First-principles data

FeCoPt (space group I4mm), (110)-oriented surface, 7.6 Å film by DFT-HSE06 (remark: doubtful: it includes the strain energy of another functional's geometry) → surface energy γ 2.1 J/m²